crystal & space group & system & theory & directional harmonic mean hole mass ⟨1/mh*⟩⁻¹ [m₀] \\
\hline
SnMg2SiN4 & I-4 & (001) in-plane biaxial strain of +2% & TPSS & 0.999 \\